Calculated properties

When W(OH)Cl$_{4}$ on Si-terminated tetragonal WSi$_{2}$(112) is calculated with RPBE//rev-vdW-DF2 (remark: the same calculation in rev-vdW-DF2 missed its lab check; the surface itself rearranges; some starts fell apart, so it may be short-lived), the formation energy (against W(s), HCl(g), H2O(g) and H2(g)) is -1.90 eV. We ran rev-vdW-DF2 on C$_{2}$H$_{4}$(ads) on RuAl(100) with Al termination and a precoverage of 9.3 Al/nm² (simulation cell of 1.07 nm² in the surface plane) and found that its net Bader charge on the adsorbate is -1.35 e, its work function change on adsorption is -0.11 eV and its highest harmonic wavenumber of the adsorbate is 2950 cm-1.